[r2SCAN] (101) MnAu surface [P4/mmm]: vacuum work function = 4.3 eV